Calculated properties

With r2SCAN+rVV10, we obtain for Ti2AsSe6 [C2/m] a product of resistivity and electron mean free path along the least favourable axis of 227 ×10⁻¹⁶ Ω m².